Relaxed structures from a DFT study of these cases:
- the sublimation Ag3(C5BrF6N2)3(s) → Ag3(C5BrF6N2)3(g) (C5BrF6N2 has SMILES FC(F)(F)c1n[n-]c(C(F)(F)F)c1Br); molecular crystal
- the sublimation 1/3 Ag3(C5BrF6N2)3(s) → AgBrC5F6N2(g) (C5BrF6N2 has SMILES FC(F)(F)c1n[n-]c(C(F)(F)F)c1Br); molecular crystal
- solid Ag3(C5BrF6N2)3 (C5BrF6N2 has SMILES FC(F)(F)c1n[n-]c(C(F)(F)F)c1Br); molecular crystal
- gaseous Ag3(C5BrF6N2)3 (C5BrF6N2 has SMILES FC(F)(F)c1n[n-]c(C(F)(F)F)c1Br)
- gaseous AgBrC5F6N2, the monomer of Ag3(C5BrF6N2)3 (C5BrF6N2 has SMILES FC(F)(F)c1n[n-]c(C(F)(F)F)c1Br)

They can include metastable forms, forms that only their symmetry keeps from distorting, and reference structures, such as a clean host or a free molecule. Many lattices were held, and may come from another functional.

The crystal (Ag3(C5BrF6N2)3), relaxed in rev-vdW-DF2 with the lattice free:
{"group": "Pbca", "cell": {"a": 14.12, "b": 23.898, "c": 15.339}, "sites": [["Ag", "8c", 0.0236, 0.129, 0.8812], ["Ag", "8c", 0.1865, 0.5591, 0.6382], ["Ag", "8c", 0.188, 0.7011, 0.6293], ["Br", "8c", 0.0991, 0.6295, 0.8335], ["Br", "8c", 0.1136, 0.6186, 0.4217], ["Br", "8c", 0.1168, 0.1222, 0.4033], ["C", "8c", 0.0325, 0.1289, 0.6512], ["C", "8c", 0.042, 0.7002, 0.1171], ["C", "8c", 0.0437, 0.0417, 0.1173], ["C", "8c", 0.0528, 0.5505, 0.3979], ["C", "8c", 0.0551, 0.1913, 0.3927], ["C", "8c", 0.0619, 0.2352, 0.6294], ["C", "8c", 0.0747, 0.0219, 0.65], ["C", "8c", 0.0912, 0.1755, 0.6394], ["C", "8c", 0.0928, 0.0029, 0.8938], ["C", "8c", 0.094, 0.2451, 0.393], ["C", "8c", 0.0943, 0.0833, 0.6509], ["C", "8c", 0.1173, 0.6567, 0.1263], ["C", "8c", 0.1187, 0.0852, 0.1273], ["C", "8c", 0.195, 0.0185, 0.8981], ["C", "8c", 0.1956, 0.2386, 0.8908], ["F", "8c", 0.0135, 0.5094, 0.8203], ["F", "8c", 0.0143, 0.7402, 0.9251], ["F", "8c", 0.0352, 0.241, 0.2065], ["F", "8c", 0.0821, 0.0003, 0.5678], ["F", "8c", 0.0915, 0.1253, 0.1852], ["F", "8c", 0.0972, 0.6211, 0.1933], ["F", "8c", 0.1262, 0.6249, 0.0529], ["F", "8c", 0.1329, 0.2331, 0.0956], ["F", "8c", 0.1369, 0.1123, 0.0501], ["F", "8c", 0.1382, 0.5064, 0.2008], ["F", "8c", 0.2018, 0.0633, 0.156], ["F", "8c", 0.2038, 0.6797, 0.1431], ["F", "8c", 0.2091, 0.1842, 0.9142], ["F", "8c", 0.2092, 0.0715, 0.8675], ["F", "8c", 0.2307, 0.0167, 0.981], ["F", "8c", 0.2334, 0.2447, 0.8086], ["F", "8c", 0.2496, 0.7293, 0.4446], ["F", "8c", 0.2498, 0.0165, 0.3495], ["N", "8c", 0.0236, 0.0411, 0.8791], ["N", "8c", 0.0237, 0.2166, 0.8847], ["N", "8c", 0.0596, 0.7443, 0.6212], ["N", "8c", 0.06, 0.5137, 0.6276], ["N", "8c", 0.1825, 0.1585, 0.6348], ["N", "8c", 0.1843, 0.1021, 0.6417]]}

A free molecule (3 Ag, 3 Br, 15 C, 18 F and 6 N atoms), relaxed in rev-vdW-DF2:
45
pbc="F F F"
F 2.76 -3.395 1.79
F 4.906 -3.17 1.379
F 3.748 -4.712 0.335
F -0.074 -4.015 2.539
F -1.29 -4.312 4.344
F 0.598 -3.201 4.465
F 2.679 0.055 -3.973
F 4.237 -1.449 -4.337
F 4.727 0.396 -3.253
F -3.39 1.793 2.86
F -3.368 1.198 4.974
F -4.79 0.264 3.591
F 0.49 4.476 -4.288
F 1.467 2.594 -3.718
F -0.199 2.58 -5.15
F -3.588 4.771 -0.237
F -3.963 2.66 0.245
F -4.747 3.52 -1.616
Br 5.769 -3.005 -1.931
Br -3.088 -2.058 5.699
Br -2.638 5.083 -3.676
Ag 0.676 -1.556 0.998
Ag 0.889 0.581 -1.682
Ag -1.651 0.97 0.656
C 4.147 -2.212 -1.446
C -2.252 -1.508 4.119
C -1.896 3.706 -2.652
C 3.394 -2.461 -0.294
C -1.238 -2.146 3.398
C 3.423 -1.233 -2.131
C -2.508 -0.337 3.397
C -0.706 3.009 -2.875
C -2.419 3.138 -1.487
N 2.294 -1.673 -0.297
N -0.914 -1.392 2.321
N 2.314 -0.915 -1.422
N -1.696 -0.286 2.316
N -0.541 2.078 -1.905
N -1.59 2.162 -1.049
C 3.7 -3.431 0.8
C -0.509 -3.417 3.69
C 3.765 -0.562 -3.421
C -3.511 0.727 3.704
C 0.261 3.167 -4.004
C -3.676 3.519 -0.775

A free molecule (3 Ag, 3 Br, 15 C, 18 F and 6 N atoms), relaxed in rev-vdW-DF2:
45
pbc="F F F"
F 4.817 3.565 -0.093
F 3.365 2.977 1.45
F 3.316 5.004 0.603
F 3.931 0.385 2.587
F 4.528 -1.39 3.737
F 3.624 0.324 4.763
F -0.147 2.191 -4.234
F 1.756 3.007 -4.965
F 0.228 4.355 -4.156
F -0.313 -4.395 4.109
F -1.802 -3.089 3.155
F -1.236 -2.767 5.253
F -1.468 -0.309 -4.47
F -2.921 -1.855 -5.039
F -3.603 0.187 -4.625
F -4.399 -3.875 0.197
F -5.724 -2.128 0.256
F -3.911 -2.17 1.494
Br 3.218 5.297 -2.762
Br 2.223 -2.79 5.773
Br -5.49 -2.53 -3.038
Ag 1.605 0.74 0.888
Ag -0.424 0.543 -1.863
Ag -1.163 -1.274 0.985
C 2.373 3.799 -2.031
C 1.578 -1.979 4.217
C -3.973 -1.831 -2.198
C 2.576 3.231 -0.771
C 2.216 -1.023 3.422
C 1.404 2.989 -2.628
C 0.344 -2.183 3.595
C -2.91 -1.141 -2.788
C -3.647 -1.881 -0.84
N 1.779 2.146 -0.633
N 1.405 -0.679 2.395
N 1.058 1.998 -1.773
N 0.256 -1.392 2.5
N -2.011 -0.801 -1.835
N -2.461 -1.259 -0.639
C 3.515 3.692 0.296
C 3.571 -0.427 3.625
C 0.81 3.134 -3.991
C -0.749 -3.106 4.025
C -2.726 -0.781 -4.226
C -4.418 -2.512 0.273

A free molecule (1 Ag, 1 Br, 5 C, 6 F and 2 N atoms), relaxed in rev-vdW-DF2:
15
pbc="F F F"
F -1.683 1.865 -2.531
F -1.533 2.916 -0.606
F -2.976 1.282 -0.852
F 2.335 -2.202 0.944
F 0.513 -2.248 2.175
F 1.952 -0.617 2.419
Br -1.267 0.792 2.175
Ag 2.393 -1.835 -1.848
N 0.149 0.109 -1.601
C -0.415 0.279 0.586
C -0.679 0.709 -0.727
C 0.635 -0.627 0.444
N 0.942 -0.699 -0.883
C -1.708 1.685 -1.187
C 1.343 -1.409 1.49
